{"compound": "tetragonal Cd2LiP2", "space_group": "I4/mmm", "method": "r2SCAN", "DOS near EF (about ±0.2 eV) [states/eV per atom]": 0.377, "intraband plasma frequency ωp (isotropic average) [eV]": 4.343, "in-plane Drude plasma frequency [eV]": 2.277, "ωp ∥ c [eV]": 6.799, "orientationally averaged ρλ figure of merit [10⁻¹⁶ Ω m²]": 17.95, "in-plane ρ0 × λ (⊥ c) [10⁻¹⁶ Ω m²]": 64.74}
{"compound": "tetragonal Hf2N4NbTi", "space_group": "I-4m2", "method": "r2SCAN", "DOS near EF (about ±0.2 eV) [states/eV per atom]": 0.414}